Simulation summary

| Formula | Symmetry | System | Method | Remark | Result |
|---|---|---|---|---|---|
| La$_2$IrPd$_3$Ga$_4$ | P$\bar{4}$m2 | - | r²SCAN+SOC | - | mean density of states in a window of roughly ±0.4 eV centred on E$_F$ 0.603 states/eV per atom |
| HfTi$_5$C$_3$N$_3$ | P4mm | neutral carbon-on-nitrogen antisite (site 3 of 3), supercell of 48 atoms | DFT (PBEsol) | - | mean density of states in a window of roughly ±0.4 eV centred on E$_F$ 0.297 states/eV per atom |
| Sr4Cu4Si7Ge | Cm | - | DFT (r2SCAN) | - | mean density of states in a window of roughly ±0.4 eV centred on E$_F$ 0.273 states/eV per atom; frequency of the highest optical mode at Γ in the computed cell 400.4 1/cm |
| Cu$_2$Ge | P4/nmm | - | hybrid DFT (HSE06) | - | mean density of states in a window of roughly ±0.4 eV centred on E$_F$ 0.269 states/eV per atom |
| La2TiZnAs2O2 | P-4m2 | - | hybrid DFT (HSE06) | - | mean density of states in a window of roughly ±0.4 eV centred on E$_F$ 0.346 states/eV per atom |
| CrNi$_5$P | P4/mmm | arsenic incorporated on the phosphorus sublattice, 1 in every 4 substituted | DFT (PBEsol) | - | mean density of states in a window of roughly ±0.4 eV centred on E$_F$ 0.862 states/eV per atom; spin polarisation in the vicinity of the Fermi level 61.21 %; total magnetic moment per cell 12.09 Bohr magnetons; largest local magnetic moment (spin contribution) 2.289 Bohr magnetons |
| MoGeO$_4$ | I4$_1$md | neutral germanium-on-molybdenum antisite, supercell of 24 atoms | DFT (PBEsol) | - | mean density of states in a window of roughly ±0.4 eV centred on E$_F$ 0.323 states/eV per atom; spin polarisation in the vicinity of the Fermi level 5.00 %; total magnetic moment per cell 3.346 Bohr magnetons; largest local magnetic moment (spin contribution) 0.970 Bohr magnetons |
| V6AlSn | Pm-3 | - | SOGGA | - | mean density of states in a window of roughly ±0.4 eV centred on E$_F$ 1.436 states/eV per atom |
| Nb$_3$Ir | Pm$\bar{3}$n | lutetium incorporated on the niobium sublattice, doped with 2.08% lutetium | DFT (PBEsol) | - | mean density of states in a window of roughly ±0.4 eV centred on E$_F$ 0.723 states/eV per atom |
| LaPt$_2$Zn$_2$ | P4/mmm | neutral interstitial zinc, supercell of 30 atoms | SOGGA | - | mean density of states in a window of roughly ±0.4 eV centred on E$_F$ 0.480 states/eV per atom |
| Zr$_6$AlCrO$_2$ | Amm2 | - | HSE12s | - | mean density of states in a window of roughly ±0.4 eV centred on E$_F$ 0.549 states/eV per atom; mixing enthalpy with respect to Cmcm Zr$_3$AlO and Cmcm Zr$_3$CrO 9.755 meV per atom |
| Sn$_6$GeSi$_5$ | Pm | neutral tin vacancy (site 2 of 6), supercell of 24 atoms | optB88-vdW | - | mean density of states in a window of roughly ±0.4 eV centred on E$_F$ 0.227 states/eV per atom |
| Hf$_3$Zr$_2$C$_4$N | R$\bar{3}$m | neutral carbon vacancy (next to 6 Hf), supercell of 30 atoms | DFT (PBEsol) | doubtful: it relaxed to a cell whose proportions differ from the given one's by over 8% | mean density of states in a window of roughly ±0.4 eV centred on E$_F$ 0.212 states/eV per atom |
| Sc6Bi2SbSe3 | C2/m | - | DFT (PBEsol) | - | mean density of states in a window of roughly ±0.4 eV centred on E$_F$ 0.493 states/eV per atom; modulus of rigidity (Hill average) 44.36 GPa; VRH-averaged elastic modulus E 111.7 GPa; frequency of the highest optical mode at Γ in the computed cell 241.1 1/cm; mixing enthalpy with respect to R$\bar{3}$m Sc$_2$BiSe and R$\bar{3}$m Sc$_2$SbSe 1.456 meV per atom; VRH Poisson's ratio 0.259 |
| A15 V$_3$Al | - | lithium incorporated on the aluminum sublattice, 1 in every 8 substituted | r²SCAN+rVV10 | - | mean density of states in a window of roughly ±0.4 eV centred on E$_F$ 1.212 states/eV per atom; spin polarisation in the vicinity of the Fermi level -8.62 %; total magnetic moment per cell 14.19 Bohr magnetons; largest local magnetic moment (spin contribution) 0.528 Bohr magnetons |
| Sc$_2$Rh$_5$B$_2$Si | P4/mbm | antimony incorporated on the silicon sublattice, 1 in every 4 substituted | AM05 | - | mean density of states in a window of roughly ±0.4 eV centred on E$_F$ 0.271 states/eV per atom |